Simulation summary

At the PBE level, orthorhombic Pb2Cs2Cl3Br3 [Pmmm] ([010] axis strained uniaxially by +2.4%) shows a reciprocal of the direction-averaged inverse hole effective mass of 0.175 m₀.
According to LDA, hexagonal TlScS2 [P6_3/mmc] (strained +3.6% in shear between [0001] and [1-100]) has a reciprocal of the direction-averaged inverse hole effective mass of 0.293 m₀, a strain energy of 2.945 meV/atom and a shearing stress of 1.201 GPa.
According to LAK, orthorhombic SnSiO4 [C222_1] has a reciprocal of the direction-averaged inverse hole effective mass of 3.917 m₀.
According to PBE, cubic CoVSi [F-43m] has a reciprocal of the direction-averaged inverse hole effective mass of 0.715 m₀, a VRH shear modulus G of 105.1 GPa, an aggregate Young's modulus Y (VRH) of 266.7 GPa, a stiffness matrix element C11 of 319.6 GPa and a stiffness matrix element C12 of 129.0 GPa.
According to GFN1-xTB (tight binding), a two-dimensional structure of Zr2S3Se (biaxially strained in plane by -0.8%) (remark: doubtful) has a reciprocal of the direction-averaged inverse hole effective mass of 3.608 m₀.
According to LDA, Mo2S2SeTe [P3m1] (-1.2% biaxial strain in the (0001) plane) has a reciprocal of the direction-averaged inverse hole effective mass of 0.835 m₀, a strain energy of 4.497 meV/atom and an average in-plane stress (σxx + σyy)/2 (tensile > 0) of -3.106 GPa.
According to r2SCAN+D3(BJ), orthorhombic SnF2Br2 [Cmmm] (-2.4% biaxial strain parallel to (010)) (remark: doubtful) has a reciprocal of the direction-averaged inverse hole effective mass of 2.697 m₀ and a strain energy of 13.71 meV/atom.
At the LDA level, MgCdTe2 [P3m1] shows a reciprocal of the direction-averaged inverse hole effective mass of 0.262 m₀.
According to revPBE, cubic WLaSrRbO6 [F-43m] (remark: doubtful) has a reciprocal of the direction-averaged inverse hole effective mass of 2.118 m₀.
At the GFN1-xTB (tight binding) level, monoclinic Mo4Se7Te [Cm] ([001] axis strained uniaxially by +1%) shows a reciprocal of the direction-averaged inverse hole effective mass of 2.361 m₀.
At the r2SCAN level, rhombohedral SnCs2Br3I3 [R3m] (+2% biaxial strain parallel to (11-20)) (remark: doubtful) shows a reciprocal of the direction-averaged inverse hole effective mass of 0.810 m₀.
According to PBE, orthorhombic Al3InP2As2 [Pmm2] ([100] axis strained uniaxially by -0.8%) has a reciprocal of the direction-averaged inverse hole effective mass of 0.250 m₀, a strain energy of 0.501 meV/atom and a longitudinal stress in uniaxial tension (+) or compression (−) of -0.843 GPa.
In experiments on CdSe (P63mc), the hole mass is 0.6 m_e (density-of-states), the shear modulus is 15.3 GPa, the Young's modulus is 42 GPa, the C11 is 74.6 GPa (hexagonal, 298 K, ultrasound) and the C12 is 45.16 GPa (hexagonal, single crystal, 298 K). At the PBEsol level, cadmoselite (cadmium selenide) shows a reciprocal of the direction-averaged inverse hole effective mass of 0.149 m₀, a VRH shear modulus G of 14.12 GPa, an aggregate Young's modulus Y (VRH) of 39.02 GPa, a stiffness matrix element C11 of 74.79 GPa and a stiffness matrix element C12 of 47.90 GPa.
According to r2SCAN, matlockite-type BaFI [P4/nmm] (remark: doubtful) has a reciprocal of the direction-averaged inverse hole effective mass of 1.020 m₀.
At the PBE level, tetragonal GaYN2 [P-4m2] ([001] axis strained uniaxially by +1.5%) shows a reciprocal of the direction-averaged inverse hole effective mass of 1.457 m₀, a strain energy of 0.822 meV/atom and a longitudinal stress in uniaxial tension (+) or compression (−) of 1.249 GPa.
According to PBE+D3(BJ), K6HgTe4 [P63mc] has a reciprocal of the direction-averaged inverse hole effective mass of 0.763 m₀.